DFT results

Task: estimate the r2SCAN+rVV10 result for a vacancy of O at the 180° domain wall on (010) in polar orthorhombic (Pca21) HfO2 (with the tetragonal pattern kept and the polar layers in register, at -2% biaxial strain across the polar axis, charge 0, defect at (0.25, 0.75, 0.25) of the non-polar parent's cell, 3-fold O site, one defect per 52 Å² of wall) (remark: not checked against measurements).
Answer: E<sub>bind</sub> (defect–wall, positive when attractive) 0.068 eV and energy difference between the two domains (absolute value) 0.000 eV

Task: estimate the r2SCAN on r2SCAN+rVV10 geometries result for Be substituting for Ga at the 180° domain wall on (21-30) in wurtzite GaN (stepped IDB* (a kink each 2½ cells), propagating through movement of those kinks, net defect charge -1, one defect in each 87 Å² of wall) (remark: not checked against measurements; uncorrected for its images' field, which can attract the wall).
Answer: E<sub>bind</sub> (defect–wall, positive when attractive) 0.144 eV and energy difference between the two domains (absolute value) 0.000 eV

Task: estimate the HSE06 on r2SCAN+rVV10 geometries result for La impurity replacing Hf at the 180° DW on (010) in the polar o-phase (Pca2_1) of Hf<sub>0.5</sub>Zr<sub>0.5</sub>O<sub>2</sub> (tetragonal pattern preserved, polar layers aligned, layered cation order alternating along c, ε = -1% biaxial ⊥ polar axis, q = -1, site (0, 0, 0) in the non-polar parent cell, 53 Å² of wall per defect) (remark: not checked against measurements; the wall slides freely from some places; the wall is held partway through a step, so it depends on the defects' spacing; uncorrected for its images' field, which can attract the wall).
Answer: E<sub>bind</sub> (defect–wall, positive when attractive) 0.312 eV

Task: estimate the PBEsol on r2SCAN+rVV10 geometries result for strontium substituting for lead at the 180-degree domain wall on (110) in tetragonal PbTiO<sub>3</sub> (a, b lattice-matched to SrTiO<sub>3</sub>, defect charge 0 e, position (0, 0, 0) in fractions of the non-polar parent unit cell, 1 defect/91 Å² of domain wall) (remark: not checked against measurements).
Answer: E<sub>bind</sub> (defect–wall, positive when attractive) 0.077 eV and energy difference between the two domains (absolute value) 0.000 eV

Task: estimate the PBEsol on r2SCAN+rVV10 geometries result for Mg substituting for Al paired with O substituting for N at the 180° domain wall on (10-10) in wurtzite AlN (IDB* inversion domain boundary, zigzag, net defect charge 0e, x, y, z = (0.333, 0.667, 0) and (-0.333, 0.333, 0) in the nonpolar parent phase, one defect in every 185 Å² of boundary) (remark: not checked against measurements).
Answer: E<sub>bind</sub> (defect–wall, positive when attractive) 0.214 eV and energy difference between the two domains (absolute value) 0.000 eV

Q: What does r2SCAN+rVV10 give for Ca substituting for Zn at the 180° domain wall on (21-30) in wurtzite ZnO (stepped IDB* (a kink each 2½ cells), propagating through movement of those kinks, net defect charge 0, one defect in each 89 Å² of wall) (remark: not checked against measurements)?
A: The E<sub>bind</sub> (defect–wall, positive when attractive) is 0.107 eV and the energy difference between the two domains (absolute value) is 0.000 eV.

Task: estimate the PBEsol on r2SCAN+rVV10 geometries result for Zr impurity replacing Hf at the 180° DW on (010) in the polar o-phase (Pca2_1) of HfO<sub>2</sub> (tetragonal pattern not reversed, polar layers in register, biaxially strained -2% across the polar axis, charge 0, defect at (0, 0, 0) of the non-polar parent's unit cell, 52 Å² of wall per defect) (remark: not checked against measurements).
Answer: E<sub>bind</sub> (defect–wall, positive when attractive) 0.033 eV and energy difference between the two domains (absolute value) 0.000 eV

Q: What does r2SCAN+rVV10 give for the Mg_Ti–V_O pair at a (100)-oriented 180° domain wall of tetragonal BaTiO<sub>3</sub> (a and b constrained to the SrTiO<sub>3</sub> lattice, 0 charge state, sites at (0.5, 0.5, 0.5) and (0.5, 0.5, 0) in units of the non-polar reference cell, wall area per defect 65 Å²) (remark: not checked against measurements; the defect partly reverses its neighbours)?
A: The E<sub>bind</sub> (defect–wall, positive when attractive) is 0.022 eV and the energy difference between the two domains (absolute value) is 0.037 eV.